Calculated properties

With TM, we obtain for tetragonal ZnAgLiBr4 (#82) a calculated bandgap energy of 2.84 eV.

Calculations on triclinic BaCuAgGeS<sub>3</sub>Se (P1, no. 1) (on the lattice of SrCuAgGeS3Se) with hybrid DFT (HSE06) yield a calculated minimum direct band gap of 1.998 eV.

Calculations on monoclinic CdMg<sub>3</sub>ZnS<sub>2</sub>Te<sub>3</sub> (Cm, no. 8) with DFT-PBEsol yield a polycrystalline longitudinal elastic wave velocity v<sub>l</sub> of 4.012 km/s, a polycrystalline transverse sound velocity of 1.944 km/s and a θ<sub>D</sub> from the mean sound velocity of 214.6 K.

With DFT (LDA), we obtain for Ti2GaN (R-3m) a lowest zone-centre optic mode frequency (negative when imaginary) of 135.9 cm^-1.

With hybrid DFT (HSE06), we obtain for TaV3C2N2 (P3m1) a N(E) within ~0.2 eV of E<sub>F</sub> of 0.505 states/eV per atom.

With vdW-DF3-opt2, we obtain for monoclinic Hg6SeSTe4 (#5) (remark: doubtful: it includes the strain energy of another functional's geometry) an E<sub>f</sub> of -0.09 eV atom⁻¹.

With PBEsol+DMFT, we obtain for tetragonal Ag<sub>2</sub>Ni<sub>5</sub> (I4/mmm, no. 139) a largest paramagnetic-state d-shell local moment at long times of 0.354 μ_B, a maximum instantaneous local moment of a d shell of 1.038 μ_B and a quasiparticle mass enhancement 1/Z of 2.440.

With mBJ, we obtain for tetragonal RbCs<sub>2</sub>OCl (P4/mbm, no. 127) a photon energy at which the absorption coefficient reaches 10 μm⁻¹ of 5.107 eV, a reflectivity at 589 nm of 5.599 %, a real refractive index (589 nm) of 1.620, an imaginary part of the refractive index at 589 nm of 0.000, a real refractive index (193 nm) of 1.799 and an imaginary part of the refractive index at 193 nm of 0.260.

Calculations on rhombohedral YTeF (R-3m, no. 166) with hybrid DFT (HSE06) yield a lowest zone-centre optic mode frequency (negative when imaginary) of 28.16 cm^-1.

Calculations on LaNiCu2 (R3m) with r²SCAN+rVV10 yield a volume per atom of 17.7 Å^3/atom.

With DFT-PBEsol, we obtain for monoclinic Rb<sub>2</sub>TiBr<sub>4</sub>I<sub>2</sub> (C2/m, no. 12) (remark: doubtful) an electron band mass of 1.60 mₑ.

With DFT (r2SCAN), we obtain for rhombohedral SbCoF<sub>6</sub> (R-3, no. 148) (remark: doubtful: the run may have ended in a false, metastable or unconverged electronic or spin state) a lowest zone-centre optic mode frequency (negative when imaginary) of -69.00 cm^-1.

With HISS, we obtain for Pb3Si2C3 (Fmm2) a N(E) within ~0.2 eV of E<sub>F</sub> of 0.406 states/eV per atom.

Calculations on monoclinic RbCdClBr<sub>2</sub> (P2<sub>1</sub>/m, no. 11) with DFT (LDA) yield an electron band mass of 0.33 mₑ.

With DFT (r2SCAN), we obtain for trigonal PbAu<sub>2</sub>ZnGa (P3m1, no. 156) (remark: doubtful: it relaxed to a cell whose proportions differ from the given one's by over 8%) a volume per atom of 21.7 Å^3/atom.

Calculations on trigonal AuCu<sub>4</sub>In (P3m1, no. 156) with DFT-PBEsol yield a lowest zone-centre optic mode frequency (negative when imaginary) of 47.71 cm^-1.

With PBEsol+DMFT, we obtain for tetragonal ScNbMoGa (P4mm, no. 99) (-0.5% biaxial strain in the (110) plane) a largest paramagnetic-state d-shell local moment at long times of 0.103 μ_B, a maximum instantaneous local moment of a d shell of 1.735 μ_B and a quasiparticle mass enhancement 1/Z of 1.084.

With hybrid DFT (HSE06), we obtain for rhombohedral KNaO<sub>6</sub>At<sub>2</sub> (R3, no. 146) a volume per atom of 16.4 Å^3/atom.

Calculations on trigonal V<sub>4</sub>Au<sub>2</sub>CN (P-3m1, no. 164) with PET-OMAD-S (machine-learned potential) yield a C<sub>44</sub> of 85.45 GPa, a Poisson's ratio (Voigt–Reuss–Hill average) of 0.315, a polycrystalline longitudinal elastic wave velocity v<sub>l</sub> of 5.367 km/s, a polycrystalline transverse sound velocity of 2.792 km/s and a θ<sub>D</sub> from the mean sound velocity of 406.4 K.

With DFT (r2SCAN), we obtain for cubic Nb<sub>2</sub>WAl (Fm-3m, no. 225) a D<sub>calc</sub> of 9.761 g/cm3, an average distance from each atom to its closest neighbor of 2.798 Å, a length of lattice vector a of 6.463 Å and an average nearest-neighbor distance at the 8-coordinate Nb site of 2.798 Å.

With hybrid DFT (HSE06), we obtain for triclinic ordered PtI<sub>0.75</sub>Br<sub>1.25</sub> (P1, no. 1) a calculated bandgap energy of 2.33 eV.

With PBEsol+SOC, we obtain for ScMn2Si2 (I4/mmm) a net spin moment of 0.67 Bohr magnetons per atom.

With DFT (r2SCAN), we obtain for rhombohedral Na<sub>2</sub>CaPbCl<sub>6</sub> (R3, no. 146) an ε<sub>∞</sub> (isotropic average) of 2.912, a directionally averaged long-wavelength refractive index of 1.706 and a signed birefringence (n<sub>ε</sub> − n<sub>ω</sub>) of -0.006.

Calculations on trigonal LiSnP (P3m1, no. 156) with vdW-DF-C09 yield a Hill shear modulus of 13.90 GPa, a Young's modulus E in the Hill approximation of 36.02 GPa, a C<sub>11</sub> of 83.91 GPa, a C<sub>12</sub> of 26.96 GPa, a C<sub>13</sub> of 12.62 GPa and a C<sub>33</sub> of 30.10 GPa.